the reaction Co(CO)3(NO)* → Co(CO)3* + NO* on Al/Co-terminated CoAl(110) precovered with 4.4 CO per nm², 0.91 nm² cell | rev-vdW-DF2 (remark: the saddle has no imaginary mode on a rigid slab) | breaking Co-N bond distance at the TS 2.64 Å | q_ads(TS), net Bader charge -2.41 e | ΔZPE‡ (forward) -0.06 eV